First-principles data

Q: What does r²SCAN give for ordered Mg₀.₇₅Hg₀.₂₅S (space group P4̄3m)?
A: The longitudinal e_max is 0.40 C/m², the maximum d33 over all directions is 7.0 pC/N, the maximum shear piezoelectric coefficient d is 12.1 pC/N, the hydrostatic charge coefficient dh (absolute value) is 0.0 pC/N, the effective g33 along the optimum direction is 87.7 mV m/N and the largest squared thickness coupling factor is 2.1 %.

Q: What does r2SCAN+rVV10 and r2SCAN give for Sr₂MgSbAs (space group Cmc2₁)?
A: The longitudinal e_max is 0.40 C/m², the maximum d33 over all directions is 9.9 pC/N, the maximum shear piezoelectric coefficient d is 18.8 pC/N, the hydrostatic charge coefficient dh (absolute value) is 1.3 pC/N, the effective g33 along the optimum direction is 75.6 mV m/N and the largest squared thickness coupling factor is 1.9 %.

Q: What does r²SCAN give for NaTlF₄ (space group P3₁21)?
A: The longitudinal e_max is 0.03 C/m², the maximum d33 over all directions is 0.7 pC/N, the maximum shear piezoelectric coefficient d is 1.4 pC/N, the hydrostatic charge coefficient dh (absolute value) is 0.0 pC/N, the effective g33 along the optimum direction is 9.3 mV m/N and the largest squared thickness coupling factor is 0.0 %.

Task: estimate the r2SCAN+rVV10 and r2SCAN result for Ag₂CdGeTe₄ (space group I4̄).
Answer: longitudinal e_max 0.11 C/m², maximum d33 over all directions 2.9 pC/N, maximum shear piezoelectric coefficient d 7.8 pC/N, hydrostatic charge coefficient dh (absolute value) 0.0 pC/N, effective g33 along the optimum direction 23.2 mV m/N and largest squared thickness coupling factor 0.1 %

Q: What does r²SCAN give for LaBi₃Ti₃O₁₂ (space group Pc)?
A: The longitudinal e_max is 6.36 C/m², the maximum d33 over all directions is 41.1 pC/N, the maximum shear piezoelectric coefficient d is 80.2 pC/N, the hydrostatic charge coefficient dh (absolute value) is 38.1 pC/N, the effective g33 along the optimum direction is 37.9 mV m/N and the largest squared thickness coupling factor is 22.8 %.

Q: What does r²SCAN give for benitoite-type BaSnSi₃O₉?
A: The longitudinal e_max is 0.17 C/m², the maximum d33 over all directions is 1.5 pC/N, the maximum shear piezoelectric coefficient d is 2.9 pC/N, the hydrostatic charge coefficient dh (absolute value) is 0.0 pC/N, the effective g33 along the optimum direction is 22.9 mV m/N and the largest squared thickness coupling factor is 0.2 %.

Task: estimate the r²SCAN result for Sr₂Ag₂TeSeF₂ (space group P4mm).
Answer: longitudinal e_max 0.03 C/m², maximum d33 over all directions 1.3 pC/N, maximum shear piezoelectric coefficient d 1.6 pC/N, hydrostatic charge coefficient dh (absolute value) 0.0 pC/N, effective g33 along the optimum direction 11.1 mV m/N and largest squared thickness coupling factor 0.0 %

Task: estimate the r2SCAN and PBEsol+U result for La₃AlCrS₇ (space group P2₁).
Answer: longitudinal e_max 1.04 C/m², maximum d33 over all directions 29.6 pC/N, maximum shear piezoelectric coefficient d 33.3 pC/N, hydrostatic charge coefficient dh (absolute value) 5.0 pC/N, effective g33 along the optimum direction 114 mV m/N and largest squared thickness coupling factor 6.2 %

Q: What does r²SCAN give for LN-type zinc metatitanate?
A: The longitudinal e_max is 3.13 C/m², the maximum d33 over all directions is 20.0 pC/N, the maximum shear piezoelectric coefficient d is 38.4 pC/N, the hydrostatic charge coefficient dh (absolute value) is 8.8 pC/N, the effective g33 along the optimum direction is 53.3 mV m/N and the largest squared thickness coupling factor is 11.0 %.

Task: estimate the r2SCAN+rVV10 and r2SCAN result for Ag2Ga2Te3S (space group C2).
Answer: longitudinal e_max 0.20 C/m², maximum d33 over all directions 4.1 pC/N, maximum shear piezoelectric coefficient d 11.7 pC/N, effective g33 along the optimum direction 39.5 mV m/N, largest squared thickness coupling factor 0.5 % and maximum thickness-shear-mode (TSM) coupling coefficient k² 1.2 %

Task: estimate the r²SCAN result for ordered In₀.₂₅Ga₀.₇₅N (space group P3m1).
Answer: longitudinal e_max 0.74 C/m², maximum d33 over all directions 3.1 pC/N, maximum shear piezoelectric coefficient d 5.8 pC/N, hydrostatic charge coefficient dh (absolute value) 0.3 pC/N, effective g33 along the optimum direction 31.4 mV m/N and largest squared thickness coupling factor 1.5 %

Q: What does r2SCAN+rVV10 and r2SCAN give for Ga₂S₃ (gallium(III) sulfide) (space group I4₁md)?
A: The longitudinal e_max is 0.12 C/m², the maximum d33 over all directions is 1.8 pC/N, the maximum shear piezoelectric coefficient d is 3.8 pC/N, the hydrostatic charge coefficient dh (absolute value) is 1.5 pC/N, the effective g33 along the optimum direction is 27.9 mV m/N and the largest squared thickness coupling factor is 0.3 %.